Calculated properties

formula  symmetry  system  functional  μ(Ru) [Bohr magnetons]
cubic Ir  #225  Ru impurity on the (111) surface, unreconstructed, with the B step (close-packed, with a triangular microfacet), on the vicinal (332) surface with terraces 12.5 Å wide, one Ru per 8.1 Å of step, with Ru attached to the step as an adatom  RPBE on rescaled PBEsol geometries  1.4